Simulation summary

V-phase AlSc2Si2(210)
functional: DFT (r2SCAN)
E_surf: 1.43 J m⁻²

OsSi2 (Cmce), (110) surface
functional: DFT (r2SCAN)
E_surf: 1.68 J m⁻²

orthorhombic IrTiGe(201) (No. 62)
functional: DFT (r2SCAN)
remark: perhaps lowered by a distortion
E_surf: 1.87 J m⁻²

tetragonal VNb2(101) (No. 139)
functional: DFT (r2SCAN)
E_surf: 2.37 J m⁻²

monoclinic RuEuSi2(102) (No. 11)
functional: DFT (r2SCAN)
E_surf: 1.43 J m⁻²

tetragonal Al2SbAs(103) (No. 122)
functional: r2SCAN+rVV10
E_surf: 1.01 J m⁻²

orthorhombic GaCdCuS3(201) (No. 20)
functional: DFT (r2SCAN)
E_surf: 0.56 J m⁻²

C14 VBe2 (P63/mmc), (10-10) surface
functional: DFT (r2SCAN)
E_surf: 2.82 J m⁻²

rhombohedral MoMg3O6(0001) (No. 146)
functional: DFT (r2SCAN)
E_surf: 0.97 J m⁻²

zinc-blende GaP (F-43m), (110) surface
functional: r2SCAN+rVV10
E_surf: 1.06 J m⁻²
expt.: surface energy = 1.9 J/m² (zinc-blende, (110) face)

tetragonal TiHfN2(001) (No. 123)
functional: DFT (r2SCAN)
E_surf: 1.63 J m⁻²

β-gallium oxyhydroxide(001)
functional: DFT (r2SCAN)
remark: may be polar
E_surf: 0.94 J m⁻²

hexagonal Bi5MgLa3(0001) (No. 193)
functional: r2SCAN+rVV10
E_surf: 0.71 J m⁻²

La3Sb5O12 (I-43m), (110) surface
functional: DFT (r2SCAN)
remark: perhaps lowered by a distortion
E_surf: 0.85 J m⁻²

Y3Cu4Si4 (Immm), (011) surface
functional: DFT (r2SCAN)
E_surf: 1.56 J m⁻²

tetragonal ScNd2Si2(110) (No. 127)
functional: DFT (r2SCAN)
E_surf: 1.38 J m⁻²

monoclinic In5P3S3(010) (No. 8)
functional: r2SCAN+rVV10
E_surf: 0.73 J m⁻²

orthorhombic Ga2InN3(310) (No. 36)
functional: r2SCAN+rVV10
E_surf: 1.91 J m⁻²

BaSeO4 (Pnma), (211) surface
functional: DFT (r2SCAN)
remark: perhaps lowered by a distortion
E_surf: 0.45 J m⁻²

tetragonal Zn8Ni4Li(110) (No. 139), nonmagnetic calculation
functional: DFT (r2SCAN)
E_surf: 1.51 J m⁻²

Cu2TiAl (Fm-3m), (331) surface
functional: DFT (r2SCAN)
E_surf: 2.06 J m⁻²

rhombohedral Ga3O7P(11-20) (No. 160)
functional: DFT (r2SCAN)
E_surf: 1.96 J m⁻²

hexagonal Mn6GeSi(0001) (No. 187)
functional: DFT (r2SCAN)
E_surf: 1.41 J m⁻²

tetragonal Al2CuAgTe4(101) (No. 82)
functional: DFT (r2SCAN)
E_surf: 0.36 J m⁻²

tetragonal B2AsP(101) (No. 122)
functional: r2SCAN+rVV10
remark: may be polar
E_surf: 2.21 J m⁻²

orthorhombic Hg6BaK(001) (No. 38)
functional: DFT (r2SCAN)
E_surf: 0.34 J m⁻²

YCoSi2 (Cmcm), (151) surface, no spin
functional: DFT (r2SCAN)
E_surf: 1.70 J m⁻²

RaGeS3 (P21/c), (100) surface
functional: r2SCAN+rVV10
E_surf: 0.36 J m⁻²

Cd4OS3 (P-43m), (331) surface
functional: DFT (r2SCAN)
remark: may be polar
E_surf: 0.59 J m⁻²

tetragonal NaNbO3 (P4/mbm), (111) surface
functional: DFT (r2SCAN)
E_surf: 1.05 J m⁻²

orthorhombic GaZr3N(010) (No. 63)
functional: DFT (r2SCAN)
E_surf: 2.18 J m⁻²

pyrochlore bismuth pyrostannate(411) (No. 227)
functional: DFT (r2SCAN)
E_surf: 1.40 J m⁻²